DFT results

Within GGA-PBEsol, Pb5SSe4 (space group C2/m) is found to have a calculated HOMO-LUMO gap of 0.169 eV. The Cl_Te defect in Hg4TeS3 (space group P-43m, no. 215) (1/4 substitution) was studied in r²SCAN, where its calculated HOMO-LUMO gap equals 0.000 eV. The V_Ge⁰ defect (site 4 of 7) in Ge7Si (space group R3m, no. 160) (calculated in a cell of 32 atoms) was studied in GFN1-xTB (tight binding), where its calculated HOMO-LUMO gap equals 0.000 eV. A neutral In-on-P antisite (site 3 of 3) in In6NP5 (space group P2) (24-atom cell) was studied in GGA-PBE, where its calculated HOMO-LUMO gap equals 0.000 eV. Within GGA-PBE, Re substituting for Mo in a sheet of MoS2 (8.33% Re) is found to have a calculated HOMO-LUMO gap of 0.000 eV. Within PW91, the F_i⁰ defect in MoWO6 (space group Amm2, no. 38) (calculated in a cell of 32 atoms) is found to have a calculated HOMO-LUMO gap of 0.128 eV. Si substituting for Sb (site 3 of 3) in In4Al2As3Sb3 (space group P3m1) (1 in 9) was studied in PBE+D3, where its calculated HOMO-LUMO gap equals 0.000 eV. Within HSE06+D3(BJ), cubic sodium bismuthide is found to have a calculated HOMO-LUMO gap of 0.117 eV. Within LAK, the Mn_Fe defect in FeTeSe (space group Pmn21, no. 31) (doped with 12.5% manganese) (remark: doubtful: the moment doesn't fit the electron count, so bands are partly filled on this k-mesh) is found to have a calculated HOMO-LUMO gap of 0.000 eV. Within LDA, S substituting for As in In2PAs (space group R3m) (1 in 7) is found to have a calculated HOMO-LUMO gap of 0.000 eV. Within GGA-PBEsol, the In_Sn defect (site 4 of 5) in Sn5Si (space group P-3m1, no. 164) (1/30 substitution) is found to have a calculated HOMO-LUMO gap of 0.000 eV. Within optB86b-vdW, the Br_S defect (site 2 of 4) in MoWSe2S2 (space group P3m1, no. 156) (1/12 substitution) is found to have a calculated HOMO-LUMO gap of 0.000 eV. Within GGA-PBEsol, the As_Te defect (next to 3 Bi) in Ge2SbBiTe5 (space group P3m1, no. 156) (doped with 20% arsenic) is found to have a calculated HOMO-LUMO gap of 0.000 eV. A neutral P interstitial in Ga5Al2PAs6 (space group R3m) (42-atom cell) was studied in GGA-PBE, where its calculated HOMO-LUMO gap equals 0.000 eV. Within HSEsol, the Bi_Se defect in HfSSe (space group P3m1, no. 156) (doped with 11.1% bismuth) is found to have a calculated HOMO-LUMO gap of 0.000 eV. Within revTPSS, N substituting for C (next to 1 Al and 3 V) in AlVC2 (space group P63mc) (6.25% N) is found to have a calculated HOMO-LUMO gap of 0.000 eV. Within GGA-PBE, CdHgSe2 (space group P1) is found to have a calculated HOMO-LUMO gap of 0.000 eV. Within PBE+D4, a neutral Cl vacancy in Ca2AsCl (space group P3m1) (under +1.5% of biaxial strain in the (0001) plane (on the ordered crystal's own axes), 36-atom cell) is found to have a calculated HOMO-LUMO gap of 0.000 eV. Bi substituting for Sr in SrGaGeH (space group P3m1) (1 in 9) was studied in PBEsol+D3, where its calculated HOMO-LUMO gap equals 0.000 eV. Mn2Na14O9 (space group P-3, no. 147) was studied in r²SCAN, where its calculated HOMO-LUMO gap equals 0.528 eV. The Sb_Si defect (site 4 of 4) in SnGe7Si4 (space group P3m1, no. 156) (1/12 substitution) was studied in GGA-PBE, where its calculated HOMO-LUMO gap equals 0.000 eV. The Si_N defect in Li5NCl2 (space group R-3m, no. 166) (1/4 substitution) was studied in PBE0, where its calculated HOMO-LUMO gap equals 0.000 eV and its largest atomic spin magnetic moment equals 0.227 Bohr magnetons. Within r²SCAN, the Pb_Si defect in SrSi2 (strontium disilicide) (space group P4132, no. 213) (1/16 substitution) is found to have a calculated HOMO-LUMO gap of 0.000 eV. Bi substituting for Ge in rutile GeO2 (space group P42/mnm) (1 in 8) was studied in HSE, where its calculated HOMO-LUMO gap equals 0.000 eV.